Computed values

With r2SCAN-D4//ωB97X-D3(BJ), we obtain for electron-impact dissociative attachment of MoO<sub>2</sub>Cl(OH) gas forming MoO<sub>2</sub>(OH) and Cl⁻ (remark: not checked against measurements) a 0 K thermochemical limit for the reaction of 0.87 eV. With B2GP-PLYP-D3(BJ)//ωB97X-D3(BJ), we obtain for the gas-phase electron-impact dissociative ionization RhOCl2 + e⁻ → O⁺ + RhCl2 + 2e⁻ (remark: not checked against measurements) a 0 K thermochemical limit for the reaction of 17.68 eV. Calculations on the gas-phase dissociative electron attachment e⁻ + HfCl2(OEt) → HfCl2⁻ + OEt with PBE0-D3(BJ)//ωB97X-D3(BJ) (remark: not checked against measurements; a structure keeps a stray imaginary mode) yield a 0 K thermochemical limit for the reaction of 3.90 eV. With PBE0-D3(BJ)//ωB97X-D3(BJ), we obtain for the gas-phase ion-pair formation e⁻ + MoFCl5 → MoCl5⁺ + F⁻ + e⁻ (remark: not checked against measurements) a 0 K thermochemical limit for the reaction of 8.66 eV. Calculations on the gas-phase dissociative electron attachment e⁻ + SiMe3(nPr) → SiMe3 + nPr⁻ with r2SCAN-D4//ωB97X-D3(BJ) (remark: not checked against measurements) yield a 0 K thermochemical limit for the reaction of 3.65 eV. With CCSD(T)//ωB97X-D3(BJ), we obtain for electron-impact ion-pair formation from gas-phase Sb(SH) giving Sb⁺ + SH⁻ (remark: not checked against measurements; an atom's spin-orbit lowering may be too small) a 0 K thermochemical limit for the reaction of 8.69 eV. Calculations on dissociative electron attachment to gas-phase AlCl(PH3) yielding Cl⁻ and Al(PH3) with PBE0-D3(BJ)//ωB97X-D3(BJ) (remark: not checked against measurements) yield a 0 K thermochemical limit for the reaction of 1.31 eV. Calculations on gas-phase RuI(CO)⁺ production via e⁻ + RuI(CO)<sub>2</sub> → RuI(CO)⁺ + CO + 2e⁻ with PBE0-D3(BJ)//ωB97X-D3(BJ) (remark: not checked against measurements) yield a 0 K thermochemical limit for the reaction of 10.36 eV.